Calculated properties

Task: estimate the transition-state theory on HSE06-D3(BJ)//r2SCAN+rVV10 result for the etch step (*O)2SiF(OH) + H2O(g) → (*O)SiF(OH)2 + *OH (H2O breaking the Si-O back bond) on amorphous SiO$_2$ surface with 4.1 OH nm⁻² (initial first coordination shell of one Si: F at 1.59 Å and O at 1.59, 1.61, 1.63 Å, in-plane cell area 1.45 nm²) (remark: r2SCAN+rVV10 missed its lab check on barriers; one patch of a glass that a learned potential made; one site of one small amorphous model; the reference surface relaxed to a lower form; the surface is metastable, as it has a lower form).
Answer: log10 of the rate per vacant site in s⁻¹ for barrier crossing from the gas phase, 1 Torr and 250 °C -5.5, log10 of the rate per vacant site in s⁻¹ for barrier crossing from the gas phase, 1 Torr and 600 °C -2.5, log10 of the surface reaction rate constant in s⁻¹ at 25 °C, from the adsorbed state -11.7, log10 of the surface reaction rate constant in s⁻¹ at 250 °C, from the adsorbed state -1.6 and log10 of the surface reaction rate constant in s⁻¹ at 600 °C, from the adsorbed state 3.8

Task: estimate the transition-state theory on HSE06-D3(BJ)//r2SCAN+rVV10 result for the reaction Ge2H6(g) → GeH3* + GeH3* (dissociative adsorption) at the two atoms of the upper terrace's last dimer (bare Si and bare Si) on otherwise H-covered Si(001)-2×1 with rebonded SB steps (4.73 nm² cell) (remark: r2SCAN+rVV10 missed its lab check on barriers).
Answer: log₁₀ of the rate of crossing the barrier from the gas, per free site, in s⁻¹, at p = 1 Torr and T = 400 °C 1.0, log₁₀ of the rate of crossing the barrier from the gas, per free site, in s⁻¹, at p = 1 Torr and T = 600 °C 1.2, log₁₀ of the rate of crossing the barrier from the gas, per free site, in s⁻¹, at p = 1 Torr and T = 800 °C 1.3, log₁₀ of the rate of crossing the barrier from the gas, per free site, in s⁻¹, at p = 1 Torr and T = 1000 °C 1.4, log10 of the surface reaction rate constant in s⁻¹, starting from the adsorbed state, at 400 °C 8.6 and log10 of the surface reaction rate constant in s⁻¹, starting from the adsorbed state, at 600 °C 9.5